First-principles data

We ran r2SCAN on tetragonal Re₂TcO₇ (space group I-4m2) and found that its formation energy is -1.5 eV per atom.
When triclinic FeNi₂Au (space group P-1) is calculated with r2SCAN, the formation energy is -0.1 eV per atom.